Calculated properties

At the r2SCAN ΔSCF level, a Ga atom (neighbours O at 1.81, 1.83, 1.83 and 1.89 Å; nearest metal Ga at 3.04 Å) in amorphous In-Ga-Zn oxide (In:Ga:Zn = 1:2:1) (defect-free, quenched sample 6) (remark: not checked against measurements; a learned potential made the glass) shows a core-level Ga 2p binding-energy shift (relative to its element's mean in the defect-free film) of 0.20 eV.

At the harmonic transition-state theory on optB88-vdW//rev-vdW-DF2 level, the dissociation of adsorbed N2H4 into 2 adsorbed NH2 on Rh(111) at a Cp precoverage of 1.9 nm⁻² (cell cross-section 1.57 nm^2) (remark: the same calculation in rev-vdW-DF2 missed its lab check on clean surfaces' barriers; any barrier to entering the layer is left out) shows a log10 of the reaction probability per collision from the gas (300 °C, if the layer doesn't block it) of 0.0.

At the HSE06 ΔSCF on r2SCAN+rVV10 geometries level, an N atom (in C7H18NSi, which has no bond to the surface; bonded to H, 2 C and Si; donating an H bond to O) of reacted trimethyl(pyrrolidino)silane (turned into C7H18NSi (with H from the slab, with no bond to the surface)) on hydroxylated anatase TiO2(001), with 4.7 terminal OH per nm² (coverage 0.78 per nm²) (remark: not checked against measurements; the real surface's full reconstruction is left out; other products may be lower) shows a core-level N 1s binding-energy shift (relative to N bonded to 2 C and Si in gaseous SiMe3(NC4H8)) of 3.09 eV.

At the binary-encounter-Bethe (BEB) theory on G0W0 levels//ωB97X-D3(BJ) level, gaseous SnS2 (name: tin disulfide) (remark: not checked against measurements) shows a total electron-impact ionization cross section at 10 eV of 0.116 Å², a total electron-impact ionization cross section at 12 eV of 1.30 Å², a total electron-impact ionization cross section at 15 eV of 3.64 Å², a total electron-impact ionization cross section at 20 eV of 6.78 Å², a total electron-impact ionization cross section at 30 eV of 10.3 Å² and a total electron-impact ionization cross section at 50 eV of 12.2 Å².

At the B3LYP-D4/C-PCM level, the fourth transition state in the aqueous cleavage of the Si-Si bond of SiHF-Si on an edge of a ten-atom cage cut from silicon and capped with H, as on a (100) face (a cluster model of silicon) by NH2O⁻ (3 further explicit waters, etchant at 1 mol/L, associative path; at this point: H transfer) shows a Si-Si distance (bond to the leaving group) of 4.428 Å and a magnitude of the imaginary frequency of 1073 cm-1.

At the r2SCAN level, the recoil ejection of O from the surface of aluminum (111) (clean starting surface, added oxygen coverage 3.6 nm⁻²) (O knocked outward at 0° to the surface normal, no atom higher, 3 O-Al bonds to the substrate, 0.83 nm² supercell at 0 K) shows a mean length of its O-Al bonds to the surface (before the kick) of 1.82 Å, a Bader charge of the kicked O (before the kick) of -1.74 e and a mean Bader charge of the Al bonded to it (before the kick) of 1.12 e.

At the r2SCAN level, vacancy-mediated tin diffusion in titanium diboride (P6/mmm, #191) (substitutional on the Ti site, paired with V_Ti) (remark: not checked against measurements; may not be converged with the cell's size) shows a solute-vacancy binding energy (positive if they attract) of 0.57 eV.

At the r2SCAN+rVV10 level, the reaction Al(CH3)3(g) + NH2* → NH(Al(CH3)2)* + CH4(g) (exchange with a surface group; the two bonds swap partners) at a surface Al atom on otherwise H-covered AlN(0001) (H on three top atoms in four, a neighbouring Al bears H, 1.00 nm² cell) (remark: not checked against measurements; the surface rearranged as it relaxed) shows an adsorption energy before reaction (negative if bound) of -1.84 eV.

According to HSE06 ΔSCF on r2SCAN+rVV10 geometries, an O atom (in C6H15O6Si; bonded to H and O; accepting an H bond from O, donating an H bond to O) of the adsorbed product of the step O-Si(OEt)3* + O3 → O-Si(OEt)2(OCHMe-OOOH)* (earlier: Si(OEt)4 binds at O-H and loses OEt as EtOH) on α-cristobalite SiO2(101) with 4.9 single silanols per nm² (coverage 0.61 per nm²) (remark: its lab check passed, but had no case like this; the product may have lower forms; less sure, as electrons probably drifted into a level that the hole pulls down) has a core-level O 1s binding energy (from the vacuum level of the adsorbate-free surface, calibrated to one measured line) of 540.27 eV and a core-level O 1s binding-energy shift (relative to the substrate's own line) of 2.31 eV.

At the rev-vdW-DF2 level, HfBr adsorbed on Hf/N-terminated HfN(100) shows a net Bader charge on the adsorbate of -0.08 e, a work function change on adsorption (one adsorbate per 1.03 nm²) of 0.41 eV and a highest harmonic wavenumber of the adsorbate of 177 cm-1.

At the RPBE//r2SCAN+rVV10 level, the removal of one surface atom as SiCl(g) on initially bare Si(111), with adatoms and rest atoms (2×2), after adsorbing 0.7 HCl per nm² (1.53 nm² cell) (remark: not checked against measurements; a rebuilt layer, which a real surface needn't reach; an upper bound) shows a removal energy (at the easiest site found, with any ligands taken from the surface) of 5.36 eV.

At the B2GP-PLYP-D3(BJ)//ωB97X-D3(BJ) level, electron-impact cracking of SbCl2(NiPr2) gas to SbCl2⁺ + NiPr2 + 2e⁻ (remark: not checked against measurements) shows a thermochemical threshold energy at 0 K of 10.75 eV.

At the harmonic transition-state theory on optB88-vdW//rev-vdW-DF2 level, the reaction Rh(CH2CHCH2)(CO)2* → Rh(CH2CHCH2)(CO)* + CO* on Si-terminated MnP-type RhSi(011) (axes b < a < c) precovered with 12.6 H per nm² (1.58 nm² surface supercell) (remark: the same calculation in rev-vdW-DF2 missed its lab check on clean surfaces' barriers; the surface itself rearranges; the layer rearranges into a higher form than its reference, and a lower one may exist; no saddle was found on the path; may be too fast, as any rise to the separated fragments isn't counted) shows a log10 of the reaction probability per collision from the gas (300 °C, if the layer doesn't block it) of -3.3.

According to r2SCAN+rVV10, a surface O atom (bonded to 2 Hf, and to Hf of the adsorbate; 0.1 Å below the adsorbate-free surface's top heavy atom) beside intact adsorbed HfCp(NMe2)3 on fluorinated (001) surface of monoclinic HfO2 with a bridging F coverage of 7.6 nm⁻² (adsorbate coverage of 0.95 per nm²) (remark: one of several forms of this termination; the surface is metastable, as it has a lower form) has a shortest bond length O-Hf of 2.06 Å, a longest bond length O-Hf of 2.07 Å and a bond length O-Hf (to the adsorbate) of 2.24 Å.

At the LAK level, interstitial C in a TiN(001)/m-HfO2(010)/TiN(001) stack with an excess of 3.7 O per nm² (site: outer electrode plane at interface 1, sheet concentration: 9.4×10¹³/cm²) (remark: one site in one model; not checked against measurements) shows a formation energy at the electrode's Fermi level (against graphite) of 2.16 eV.

According to PBEsol on r2SCAN+rVV10 geometries, Bi-substituted SrZrO3 perovskite (2 Bi replacing Sr, 1 Sr vacancy, 8-f.u. cell) (most stable of the arrangements considered, mechanically free, symmetry Pm, pseudocubic a, b, c from shortest to longest) (remark: not checked against measurements) has a mean Born effective charge of Sr along a of 2.51 e, a mean Born effective charge of Sr along b of 2.57 e, a mean Born effective charge of Sr along c of 2.61 e, a mean Born effective charge of Bi along a of 5.04 e, a mean Born effective charge of Bi along b of 3.40 e and a mean Born effective charge of Bi along c of 4.24 e.

According to DD-PBE0 on HSE06 geometries, the Li_Mg–Sc_Mg center in magnesia (Fm-3m, #225) (charge state +1, total spin 1/2, point group approx. Cs) (remark: HSE06, which gave the structure, may spread the hole too far) has a net spin on all the Li atoms of 0.00 electrons, a net spin on all the Mg atoms of -0.02 electrons, a net spin on all the O atoms of 1.02 electrons and a net spin on all the Sc atoms of 0.00 electrons.

At the HSE06 level, interstitial O near SiO2 on polar GaN faces (0.8 Å into the amorphous SiO2 from interface 1, the Ga face, (0001), of GaN against SiO2, bonded to 2 Ga + 1 Si at charge +1, bonded to 1 Ga + 1 Si at charge -2) (remark: one site in one model; the defect moves or rebonds away from this site) shows a net spin moment (charge state +1) of 1 μB, a length of the O atom's shortest bond, to Si (charge state +1) of 1.688 Å, an intrinsic atomic orbital (IAO) charge of the O atom (charge state +1) of -0.80 e and a largest Hirshfeld spin of one atom, on N (charge state +1) of 0.43 μB.

According to ωB97M-V/SMD//B3LYP-D4 with 12 explicit outer waters and a learned potential's vibrations, the aqueous conversion of [WO2(C6H5O)(OH)2]⁻ (trigonal bipyramidal, singlet, ligand bound by 1 phenolic O) to [WO2(C6H5O)(OH)2(H2O)]⁻ (octahedral, singlet, ligand bound by 1 phenolic O) (balanced by liquid water; ligand, in any protonation state: phenolate) (remark: not checked against measurements; unsure by about 10 kJ/mol) has a standard Gibbs energy change at 25 °C of 13.0 kJ/mol.

At the r2SCAN+rVV10 on rescaled r2SCAN geometries level, the B_i defect in palladium silicide (P-62m, #189) (p(B2H6) = p(H2) = 1 bar, assuming no compound formation) (remark: not checked against measurements; beyond the dilute limit, so only a formal value) shows a log10 of the solubility in B atoms per host atom (400 °C) of -1.1 and a log10 of the solubility in B atoms per host atom (800 °C) of 1.4.

At the LAK on r2SCAN geometries level, an H atom (neighbours Zn at 1.64 Å (which has 3 O), Zn at 1.68 Å (3 O); nearest O at 2.48 and 2.58 Å) at interstitial H (charge -1; as H on metal; nearest metals Zn at 1.6 Å, Zn at 1.7 Å, Zn at 2.7 Å, In at 2.9 Å and Zn at 3.2 Å) in In-Zn-O in the amorphous phase (In:Zn at. ratio 1:3) (remark: such values missed their lab check, which had only other elements; a learned potential made the glass; usually not the lowest form at this charge; includes a lasting rearrangement of the glass) shows a quadrupole coupling C_Q of ²H of 0.055 MHz and a field-gradient asymmetry η of 0.68.

At the r2SCAN+rVV10 level, initially bare Ru(10-10), after adsorbing 2.2 F per nm² (0.92 nm² cell) (remark: not fully relaxed; r2SCAN+rVV10's magnetism here may be an artefact) shows a mean Bader charge (added F bonded to 2 Ru) of -0.66 e and a mean F-Ru bond length (added F bonded to 2 Ru) of 2.108 Å.

According to HSE06 on r2SCAN geometries, an In atom (bonded to 5 O at 2.06 to 2.28 Å) in amorphous oxide with a metal composition of In:Ga:Zn = 10:1:1 (defect-free, melt-quenched sample 7) (remark: such values missed their lab check, which had only other elements; a learned potential made the glass) has a quadrupole coupling C_Q of ¹¹⁵In of 231 MHz.

At the rev-vdW-DF2//r2SCAN+rVV10 level, the reaction Ni* + GaCl3(g) → [1 Ga in Ni's place, with 1 Cl adsorbed]* + NiCl2(g) at a top Ni atom (originally bonded to 5 O) on clean NiO(100) surface (surface unit cell of 1.38 nm²) (remark: not checked against measurements) shows a reaction energy of the conversion of -0.16 eV.